Calculated properties

crystal  space group  system  method  result
Ru2RhPt  I4/mmm  -  SevenNet-l3i5 (machine-learned potential)  GH 90.42 GPa; VRH Young's modulus 244.9 GPa; elastic stiffness c11 354.8 GPa; elastic stiffness c12 254.7 GPa; elastic stiffness c13 229.8 GPa; elastic stiffness c33 383.5 GPa
Heusler HfPd2Al  Fm-3m, no. 225  at 4 gigapascals  PET-OMAD-S (machine-learned potential)  GH 28.09 GPa; VRH Young's modulus 80.03 GPa; elastic stiffness c11 205.2 GPa; elastic stiffness c12 161.8 GPa; elastic stiffness c44 33.40 GPa; Poisson's ratio νH in the Hill approximation 0.424
D022 VAl3  I4/mmm, no. 139  -  PET-OMAD-S (machine-learned potential)  GH 91.05 GPa; VRH Young's modulus 216.1 GPa; elastic stiffness c11 216.9 GPa; elastic stiffness c12 92.64 GPa; elastic stiffness c13 42.10 GPa; elastic stiffness c33 247.5 GPa
Mg3ZnO4  I4/mmm  +1.2% biaxial strain in the (001) plane  DFT (PBEsol)  GH 104.1 GPa; VRH Young's modulus 255.2 GPa; elastic stiffness c11 245.4 GPa; elastic stiffness c12 94.25 GPa; elastic stiffness c13 107.5 GPa
antiperovskite Na3OI  -  -  DFT (PBEsol)  GH 22.19 GPa; VRH Young's modulus 54.09 GPa; elastic stiffness c11 59.87 GPa; elastic stiffness c12 18.12 GPa; elastic stiffness c44 23.12 GPa
LaCdGe  P63mc  -  PET-OMAD-S (machine-learned potential)  GH 36.95 GPa; VRH Young's modulus 92.75 GPa; elastic stiffness c11 133.1 GPa; elastic stiffness c12 57.55 GPa; elastic stiffness c13 40.08 GPa; elastic stiffness c33 67.62 GPa
SiSn  P-6m2, no. 187  -  DFT (PBEsol)  GH 37.20 GPa; VRH Young's modulus 92.84 GPa; elastic stiffness c11 119.1 GPa; elastic stiffness c12 37.51 GPa; elastic stiffness c13 25.28 GPa; elastic stiffness c33 138.3 GPa
SrGe4  I4/mmm, no. 139  -  MACE-MPA-0 (machine-learned potential)  GH 9.04 GPa; VRH Young's modulus 25.57 GPa; elastic stiffness c11 81.35 GPa; elastic stiffness c12 50.63 GPa; elastic stiffness c13 30.50 GPa; elastic stiffness c33 69.33 GPa